{"compound": "hydrogen interstitial near the heterointerface of an amorphous ZrO2 film on amorphous Al2O3", "system": "0.6 Å deep in the amorphous Al2O3 measured from interface #1, number of bonds: 1 to O for charge +1 e, 1 to Al and 1 to Zr for charge -1 e", "method": "r2SCAN", "remark": "one site in one model; a metastable level in HSE06; the H stays a proton, with its electrons on the stack's own atoms; the same calculation in HSE06 missed its lab check", "transition level above valence band of amorphous ZrO2 (+1/0) [eV]": 3.83, "transition level above valence band of amorphous ZrO2 (0/-1) [eV]": 2.21}
{"compound": "gaseous InFCl2⁻", "system": "doublet, anion of: dichlorofluoroindium", "method": "ωB97X-D3(BJ)", "Hirshfeld charge on the In atom [e]": 0.28, "Hirshfeld charge on the F atom [e]": -0.44, "Hirshfeld charge on each Cl atom [e]": -0.42, "Hirshfeld spin population on the In atom": 0.71, "Hirshfeld spin population on the F atom": 0.07, "Hirshfeld spin population on each Cl atom": 0.11}
{"compound": "hydroxylated monoclinic ZrO2(-111), with 4.5 bridging OH per nm²", "system": "reaction C6H6N* + H2O → aniline + OH* at a full inhibitor layer of aniline (bound by aniline + OH* → C6H6N* + H2O; 2.3 per nm²), 1.33 nm² cell, gas at 10 Pa", "method": "transition-state theory on HSE06-D3(BJ)//r2SCAN+rVV10", "remark": "r2SCAN+rVV10 missed its lab check on layers' densities and losses", "log10 of the net rate per site in s⁻¹, ignoring competing reactions (150 °C)": -2.0, "log10 of the net rate per site in s⁻¹, ignoring competing reactions (250 °C)": 1.8, "log10 of the net rate per site in s⁻¹, ignoring competing reactions (350 °C)": 3.1, "log10 of the net rate per site in s⁻¹, ignoring competing reactions (450 °C)": 3.4}
{"compound": "the reaction CH3C(CH)OH* → CH3C(CH)O* + H* on Si-terminated NiSi2(111)", "method": "harmonic transition-state theory on rev-vdW-DF2", "remark": "this method missed its lab check on barriers", "log10 of the forward rate constant in s⁻¹ (200 °C)": 6.0, "log10 of the forward rate constant in s⁻¹ (300 °C)": 7.1, "log10 of the forward rate constant in s⁻¹ (400 °C)": 7.9, "log10 of the backward rate constant in s⁻¹ (300 °C, per site at unit coverages)": 1.0}
{"compound": "I-adsorbed Ir(111) (θ = 3.9 I/nm², initially adsorbate-free surface)", "system": "reaction HI(g) → I(surface) + 1/2 H2(g), cell area 0.76 nm²", "method": "RPBE//r2SCAN+rVV10", "remark": "r2SCAN+rVV10 missed its lab check", "mean reaction energy (from zero up to this coverage) [eV]": -1.17}
{"compound": "surface reaction HCN* → CN* + H* on the Si-terminated PtSi(011) surface (axes b < a < c)", "method": "rev-vdW-DF2", "remark": "this method missed its lab check; the saddle is mainly another motion than the bond's breaking", "activation barrier from the adsorbed reactant [eV]": 0.80, "energy of the transition state relative to the gas-phase reactant [eV]": -0.36}
{"compound": "amorphous InGaZnO4 surface at a coverage of 6.9 OH per nm²", "system": "N atom (bonded to 2 C and Hf, and to Ga of the surface) of intact adsorbed HfCp(NMe2)3, adsorbed at an areal density of 0.86/nm²", "method": "PBEsol ΔSCF on r2SCAN+rVV10 geometries", "remark": "its lab check passed, but had no case like this; one small patch, and a learned potential made the glass; the surface is metastable, as it has a lower form", "core-level N 1s binding energy (from the vacuum level of the adsorbate-free surface, calibrated to one measured line) [eV]": 403.40}
{"compound": "baddeleyite-type hafnium oxide", "system": "vacancy on the O sublattice, 4-coordinate O site, mean O–Hf bond length 2.20 Å, spin-only moments 1 μB (charge -1) and 2 μB (charge -2)", "method": "HISS", "remark": "the spin is unsure; such values missed their lab check", "relaxation energy (charge -1, from the geometry of charge -2) [eV]": 0.80, "Huang Rhys factor (charge -1, from the geometry of charge -2)": 21, "effective phonon energy (charge -1, along the -1/-2 configuration coordinate) [meV]": 29, "effective phonon energy (charge -2, along the -1/-2 configuration coordinate) [meV]": 28}
{"compound": "nickel monosilicide (011) surface", "space_group": "Pnma", "system": "outer planes as cut: Ni2/Si2/Si2/Ni2 at depths of 0.0/0.8/1.7/2.5 Å, axes: 5.2 × 3.4 × 5.6 Å", "method": "RPBE//rev-vdW-DF2", "remark": "not checked against measurements", "work function [eV]": 4.28, "observed": "NiSi (Pnma): work function 4.7 eV"}
{"compound": "O(2×1)/Mo(110) with threefold-hollow adsorption at θ_O = 0.5", "system": "C atom (in C5MoO5; bonded to O and Mo; one of 3 alike) of reacted Mo(CO)6 (split into C5MoO5 (on Mo and O) and CO (on Mo)), adsorbed at an areal density of 0.89/nm²", "method": "r2SCAN ΔSCF on r2SCAN+rVV10 geometries", "remark": "not checked against measurements; other products may be lower", "core-level C 1s binding-energy shift (relative to C bonded to O and Mo in gaseous hexacarbonylmolybdenum, after adding the adsorbate-free surface's work function) [eV]": -2.32, "initial-state part of the C 1s shift (relative to C bonded to O and Mo in gaseous hexacarbonylmolybdenum, after adding the adsorbate-free surface's work function) [eV]": 0.41, "final-state (screening) part of the C 1s shift (relative to C bonded to O and Mo in gaseous hexacarbonylmolybdenum, after adding the adsorbate-free surface's work function) [eV]": -2.73}
{"compound": "the gas-phase reaction [ZnH2]2 → 2 ZnH2", "method": "CCSD(T)//PBE0-D3(BJ)", "remark": "not checked against measurements", "dissociation enthalpy at 298 K [kJ/mol]": 57.4}
{"compound": "Cu2O(100) with a bridging OH density of 5.6 nm⁻², as a model of the native oxide on Cu", "system": "reaction O-H* + MoO2Br2 → O-MoO2Br* + HBr, 1.43 nm² supercell, gas pressure 10 Pa", "method": "transition-state theory on optB88-vdW//r2SCAN+rVV10", "remark": "r2SCAN+rVV10 missed its lab check on sticking probabilities; the path was followed in a higher electronic state", "log10 of the reverse rate constant in s⁻¹ (250 °C)": 6.9, "log10 of the reaction probability per collision (250 °C)": -0.5}